Simulation summary

formula & case & functional & remark & result \\
\hline
Si3Ge (P-4m2) with a substitutional Bi concentration of 2.5×10²⁰/cm³ (0.694% of Si lattice sites) & ordered alloy, periodic array of neutral dopants, site beside 2 Si and 2 Ge, at the undoped r2SCAN lattice, site symmetry mm2, no spin-orbit coupling & LAK on r2SCAN geometries & not checked against measurements; another form is close in energy, and other methods may prefer it; the sampled k-points may miss some valleys & εF − εc for the undoped host with a jellium background at matched electron concentration 0.225 eV \\
cubic In2O3 (space group Ia-3) in which Sb replaces 3.12% of the In atoms (9.5×10²⁰ cm⁻³) & ordered array of neutral impurities, 6 nearest-neighbor O, pure host's r2SCAN lattice, local symmetry -3, spin-orbit coupling neglected & LAK on r2SCAN geometries & not checked against measurements; another form is close in energy, and other methods may prefer it & εF − εc for the undoped host with a jellium background at matched electron concentration 1.660 eV \\
cubic In2O3 (space group Ia-3) in which W replaces 3.12% of the In atoms (9.5×10²⁰ cm⁻³) & ordered array of neutral impurities, 6 nearest-neighbor O, pure host's r2SCAN lattice, local symmetry 2, spin-orbit coupling neglected & HSE06 on r2SCAN geometries & not checked against measurements; another form is close in energy, and other methods may prefer it & rigid-band EF − E_CBM of the pure host at equal electron concentration 1.201 eV; Fermi-level density of states N(EF) for the same number of electrons in rigid host bands 1.5e+21 per eV per cm³ \\
3C-SiC:Bi (F-43m, 0.926% of Si sites, [Bi] = 4.5×10²⁰ cm⁻³) & periodically repeated neutral dopants, lattice constants fixed at the undoped r2SCAN values, no SOC & TASK on r2SCAN geometries & not checked against measurements & εF − εc for the undoped host with a jellium background at matched electron concentration 0.325 eV \\